First-principles data

## Li₈TeO₃ (Pm3̄m, cubic)
DFT-LDA results
CBM effective mass: 0.54 m_e

## cubic K₃Bi
r2SCAN meta-GGA results
CBM effective mass: 0.10 m_e

## CaF2 (Fm-3m)
WC results
CBM effective mass: 0.54 m_e

## MgZnSSe (Pmm2), +2.4% biaxial strain in the (010) plane
DFT (PBE) results
CBM effective mass: 0.17 m_e

## cubic diamond (C), biaxially strained by +1% in the (001) plane
DFT (PBEsol) results
CBM effective mass: 0.40 m_e
experiment: unstrained C (diamond, Fd-3m): electron mass = 0.386 m_e (single crystal, conductivity, time-resolved cyclotron resonance)

## B₂NP (P4̄m2, tetragonal)
MS2 results
CBM effective mass: 0.35 m_e

## wurtzite AlN (P63mc), -0.75% biaxial strain in the (0001) plane
DFT (PBEsol) results
CBM effective mass: 0.30 m_e

## BeCdSSe (P3m1, trigonal), -2.25% (0001) biaxial strain, out-of-plane dimension fixed
optB86b-vdW results
CBM effective mass: 0.15 m_e

## hexagonal Li₃P, biaxially strained by +2% in the (112̄0) plane
DFT-LDA results
CBM effective mass: 0.29 m_e

## CaAl₂C₂ (P3̄m1, trigonal)
DFT (PBEsol) results
CBM effective mass: 0.38 m_e

## rhombohedral perovskite KNbO₃, at p = 4 GPa
r2SCAN+rVV10 results
CBM effective mass: 0.60 m_e

## CsAu (Pm3̄m, cubic), biaxially strained by +2.4% in the (110) plane
TASK results
remark: doubtful
CBM effective mass: 0.29 m_e